DFT results

BaAg2VSe4 [I222]
functional: GGA-PBEsol
net magnetic moment: 0.13 μB per atom

UAs [Pm-3m], (110) surface, 14.6 Å film
functional: HSEsol
net magnetic moment: 1.46 μB per atom

VPd6Au2 [C2/m]
functional: LDA
net magnetic moment: 0.09 μB per atom

Fe4Ni5 [I4/mmm], (100) surface, 7.5 Å film
functional: HSE06
net magnetic moment: 1.84 μB per atom

MnFe2Ni3 [C2/m]
functional: GGA-PBEsol
remark: doubtful: a reported test of magnetic order or of stability may not show what is said of it
net magnetic moment: 0.48 μB per atom

MnFe2Ni [R-3m], (11-20) facet, 6.1 Å thick
functional: GGA-PBEsol
remark: doubtful
net magnetic moment: 1.41 μB per atom

UMn4P2 [P4_2/mnm], (001) facet, 3.6 Å thick
functional: LDA
net magnetic moment: 0.18 μB per atom

U2RhC2 [I4/mmm], (001) facet, 12.3 Å thick
functional: r²SCAN
net magnetic moment: 0.58 μB per atom

Ce2GdMn6Si6 [Fmmm]
functional: GGA-PBEsol
net magnetic moment: 1.18 μB per atom

SrCoGe2O6 [C2/c], (001) surface, 5.3 Å film
functional: r²SCAN
net magnetic moment: 0.30 μB per atom

FeCuAl [P4/nmm], (100) facet, 5.8 Å thick
functional: r²SCAN
net magnetic moment: 0.92 μB per atom

Ba2PoMnO6 [Fm-3m]
functional: r2SCAN+rVV10
remark: not the ground state
net magnetic moment: 0.30 μB per atom